Computed values

r2SCAN predicts that InAs (110) covered by Ir has a specific interface energy γi of 1.09 J/m2.

r2SCAN gives Cd on CdS(10-10) a specific interface energy γi of 0.462 J/m2.

r2SCAN gives CdSe (0001) covered by NiSi₂ a specific interface energy γi of 0.970 J/m2.

r2SCAN gives InP (110) covered by TiSi₂ a specific interface energy γi of 1.30 J/m2.